Simulation summary

Task: estimate the r2SCAN+rVV10 result for adsorbate-free amorphous HfO2 (surface area of 1.20 nm² per cell) (remark: one patch of a glass that a learned potential made).
Answer: highest occupied level of the slab's upper half (relative to vacuum) -7.07 eV and lowest unoccupied level of the slab's upper half (relative to vacuum) -2.80 eV

Q: What does HSE06//r2SCAN+rVV10 give for bare AlN(10-10) (0.93 nm² cell)?
A: The highest occupied level of the slab's upper half (relative to vacuum) is -6.30 eV and the lowest unoccupied level of the slab's upper half (relative to vacuum) is -2.43 eV.

Q: What does HSE06//r2SCAN+rVV10 give for β-Si3N4(0001) (initially 6.0 F/nm² + 6.0 NH/nm²) after 0.7 (N → 3 F) exchanges per nm² (surface area of 1.50 nm² per cell) (remark: a rebuilt layer, which a real surface needn't reach)?
A: The highest occupied level of the slab's upper half (relative to vacuum) is -7.14 eV and the lowest unoccupied level of the slab's upper half (relative to vacuum) is -1.08 eV.

Q: What does HSE06//r2SCAN+rVV10 give for HF/hydroxylated β-Ga2O3(010) (HF coverage 1.5 nm⁻², initial terminal OH 5.8 nm⁻², initial bridging OH 5.8 nm⁻²) (surface area of 1.37 nm² per cell)?
A: The highest occupied level of the slab's upper half (relative to vacuum) is -8.07 eV and the lowest unoccupied level of the slab's upper half (relative to vacuum) is -3.34 eV.

Task: estimate the HSE06//r2SCAN+rVV10 result for a rearranged configuration of F-bearing a-SiO2 after F-for-O substitution (0.7 O nm⁻², 2 F per O) (surface area of 1.45 nm² per cell) (remark: one patch of a glass that a learned potential made).
Answer: highest occupied level of the slab's upper half (relative to vacuum) -10.14 eV and lowest unoccupied level of the slab's upper half (relative to vacuum) -1.92 eV

Q: What does r2SCAN+rVV10 give for hydroxylated rutile SnO2(110), with 4.7 terminal OH and 4.7 bridging OH per nm², after adsorbing 4.7 HF per nm² (1.29 nm² cell) (remark: sensitive to the slab's thickness)?
A: The highest occupied level of the slab's upper half (relative to vacuum) is -7.35 eV and the lowest unoccupied level of the slab's upper half (relative to vacuum) is -5.05 eV.

Task: estimate the HSE06//r2SCAN+rVV10 result for OH-covered anatase TiO2(001) with 4.7 nm⁻² on-top OH, after one-for-one Cl-for-OH exchange of 3.1 OH nm⁻² (surface area of 1.28 nm² per cell).
Answer: highest occupied level of the slab's upper half (relative to vacuum) -8.73 eV and lowest unoccupied level of the slab's upper half (relative to vacuum) -5.45 eV

Task: estimate the r2SCAN+rVV10 result for initially bare bixbyite In2O3(111), after replacing 6.8 O per nm² by S (1.78 nm² cell).
Answer: highest occupied level of the slab's upper half (relative to vacuum) -6.61 eV and lowest unoccupied level of the slab's upper half (relative to vacuum) -4.55 eV